| Formula | Space group | Theory | Remark | ΔH_mix relative to Al2AsSb (R3m) and Al2PSb (R3m) [meV/atom] |
|---|---|---|---|---|
| ordered AlAs0.125P0.375Sb0.5 | R3m, rhombohedral | rSCAN | doubtful: it includes the strain energy of another functional's geometry | 1.086 |
| ordered AlAs0.25P0.25Sb0.5 | Pm, monoclinic | PBE | doubtful: it includes the strain energy of another functional's geometry | 1.567 |